Ac2Ni2In [No. 65] was studied in r2SCAN, where its interband contribution to ε_2 at 0.5 eV equals 67, its interband contribution to ε_2 at 0.75 eV equals 53, its interband contribution to ε_2 at 1 eV equals 33, its interband contribution to ε_2 at 1.25 eV equals 27, its interband contribution to ε_2 at 1.5 eV equals 26 and its interband contribution to ε_2 at 2 eV equals 20.